First-principles data

Al2GaInN4 (space group Amm2, no. 38) | DFT (r2SCAN) | transverse speed of sound in a polycrystal: 4.370 km/s | elastic Debye temperature: 635.0 K
Co3CrV2Ta6 (space group Immm, no. 71) | MACE-MPA-0 (machine-learned potential) | transverse speed of sound in a polycrystal: 2.277 km/s | elastic Debye temperature: 310.8 K
Ga5NAs4 (space group Imm2, no. 44) | DFT (PBEsol) | transverse speed of sound in a polycrystal: 2.897 km/s | elastic Debye temperature: 353.3 K
ordered PtI0.75Br1.25 (space group P1, no. 1) | PET-OMat-S (machine-learned potential) | transverse speed of sound in a polycrystal: 0.653 km/s | elastic Debye temperature: 65.18 K
TaNbP2O10 (space group Amm2) | DFT (PBEsol) | transverse speed of sound in a polycrystal: 3.039 km/s | elastic Debye temperature: 427.5 K
Zn2Cd3Se2S2Te (space group Imm2, no. 44) | DFT (PBEsol) | transverse speed of sound in a polycrystal: 1.928 km/s | elastic Debye temperature: 219.8 K | hole mass (harmonic mean over directions): 0.510 m_e
Fe4SrBaP2As2 (space group Amm2, no. 38) | PET-OMat-S (machine-learned potential) | transverse speed of sound in a polycrystal: 2.737 km/s | elastic Debye temperature: 343.3 K
Sn2Ge5C (space group Cmm2, no. 35) | PET-MAD-S 1.6 (machine-learned potential) | transverse speed of sound in a polycrystal: 2.626 km/s | elastic Debye temperature: 309.0 K
Sn2Ca2SrBa (space group Pmn21, no. 31) | DFT (PBEsol) | transverse speed of sound in a polycrystal: 2.148 km/s | elastic Debye temperature: 216.3 K
Fe8Pd (space group I4/mmm, no. 139) | DFT (PBEsol) | transverse speed of sound in a polycrystal: 2.876 km/s | elastic Debye temperature: 422.7 K
NaKHOCl (space group Pm, no. 6) | MACE-MPA-0 (machine-learned potential) | transverse speed of sound in a polycrystal: 1.975 km/s | elastic Debye temperature: 246.5 K
CdZn2HgSe3Te (space group Cm) | DFT (PBEsol) | transverse speed of sound in a polycrystal: 1.721 km/s | elastic Debye temperature: 192.6 K
Zn2MgBa (space group Amm2, no. 38) | hybrid DFT (HSE06) | transverse speed of sound in a polycrystal: 1.724 km/s | elastic Debye temperature: 188.1 K
Ba2Pt2ZnCd (space group C2/m) | PET-MAD-S 1.6 (machine-learned potential) | transverse speed of sound in a polycrystal: 1.444 km/s | elastic Debye temperature: 160.6 K
InLaSe2 (space group Pmn21, no. 31) | HISS | transverse speed of sound in a polycrystal: 2.260 km/s | elastic Debye temperature: 249.7 K
WPb2O5 (space group C2/c, no. 15) | HSE12 | transverse speed of sound in a polycrystal: 1.887 km/s | elastic Debye temperature: 254.6 K
Co2P2SeS (space group P21, no. 4) | DFT (PBEsol) | transverse speed of sound in a polycrystal: 4.609 km/s | elastic Debye temperature: 637.9 K
Mo3WO12 (space group P1) | DFT (r2SCAN) | transverse speed of sound in a polycrystal: 2.779 km/s | elastic Debye temperature: 383.2 K
AlGaHgSeTe3 (space group P1, no. 1) | DFT (PBEsol) | transverse speed of sound in a polycrystal: 1.718 km/s | elastic Debye temperature: 183.0 K
AlY2ScO6 (space group C2/m, no. 12) | DFT (PBEsol) | transverse speed of sound in a polycrystal: 3.865 km/s | elastic Debye temperature: 576.1 K
ZrSrBa5O8 (space group Immm, no. 71) | SevenNet-0 (machine-learned potential) | transverse speed of sound in a polycrystal: 2.626 km/s | elastic Debye temperature: 316.8 K
Cs3FrBr4Cl4 (space group Amm2, no. 38) | PET-MAD-S 1.6 (machine-learned potential) | transverse speed of sound in a polycrystal: 1.488 km/s | elastic Debye temperature: 141.7 K
CdIrSr2 (space group Cm, no. 8) | hybrid DFT (HSE06) | transverse speed of sound in a polycrystal: 1.138 km/s | elastic Debye temperature: 115.6 K
In4Ca2SiGe3 (space group Cm, no. 8) | PET-MAD-S 1.6 (machine-learned potential) | transverse speed of sound in a polycrystal: 2.352 km/s | elastic Debye temperature: 265.9 K